First-principles data

trigonal BaCaIn2Sn2 (space group P-3m1, trigonal) by r²SCAN (remark: metallic, and in good metals electrons carry most of the heat) => bulk/shear modulus ratio 1.55, longitudinal elastic wave velocity (vl) 3.54 km/s, sound velocity vT (shear mode) 2.09 km/s, average elastic wave velocity vm 2.31 km/s, Debye temperature TD 216 K, κL,min 0.42 W m⁻¹ K⁻¹
Ba2Au7Bi (space group P-4m2) by HSE06 => computed band gap 0.0 eV
Eu3Ga4Ge6 (space group C2/m) by r²SCAN (remark: metallic, and in good metals electrons carry most of the heat) => bulk/shear modulus ratio 1.41, longitudinal elastic wave velocity (vl) 4.15 km/s, sound velocity vT (shear mode) 2.51 km/s, average elastic wave velocity vm 2.77 km/s, Debye temperature TD 295 K, κL,min 0.65 W m⁻¹ K⁻¹
monoclinic Sr2GeF8 (space group C2/m, monoclinic) by r2SCAN shifted to the HSE06 gap => photon energy hν at the 1 per micron onset of direct absorption 7.99 eV, computed absorption onset energy minus bandgap 0.28 eV, photon energy hν at the 10 per micron onset of direct absorption 9.75 eV, α at 589 nm (direct transitions only) 0.00 per μm, ideal solar cell efficiency η (thickness L = 0.5 μm, direct absorption) 0.0 %